First-principles data

SrCuSb (P63/mmc, #194), -1% strain applied along the [0001] axis
functional: PET-MAD-S 1.6 (machine-learned potential)
V/N: 26 Å³/atom

MnCoC2O6 (R-3, #148)
functional: PET-OMat-S (machine-learned potential)
remark: not the ground state
V/N: 10 Å³/atom

NbSi7C4Ge4 (P3m1, #156)
functional: rev-vdW-DF2
V/N: 15 Å³/atom

InGaSeTe (P-3m1)
functional: LDA
V/N: 29 Å³/atom